Compound, Space group, Case, Method, Result
Ti6FeTeS, P-6, lattice fixed to that of Zr6FeTeS, LDA, D(E) averaged from about 0.2 eV below to about 0.2 eV above E_F 1.384 states/eV per atom
LiBeAs, P6_3/mmc, -, PET-MAD-S 1.6 (machine-learned potential), Hill-averaged shear modulus G_H 36.27 GPa; Hill-averaged Young's modulus 89.00 GPa; elastic stiffness constant C11 183.7 GPa; elastic stiffness constant C12 52.18 GPa; elastic stiffness constant C13 12.34 GPa; elastic stiffness constant C33 58.14 GPa
ordered CdS0.25Se0.25Te0.5, R3m, -, Stillinger-Weber (force field), Hill-averaged shear modulus G_H 25.10 GPa; Hill-averaged Young's modulus 64.15 GPa; elastic stiffness constant C11 81.97 GPa; elastic stiffness constant C12 31.09 GPa; elastic stiffness constant C13 29.34 GPa; elastic stiffness constant C33 90.27 GPa
Al2InGaO6, R3, -0.8% uniaxial strain along [11-20], PET-OMAD-S+D3(BJ) (machine-learned potential), volume 9.5 Å³/atom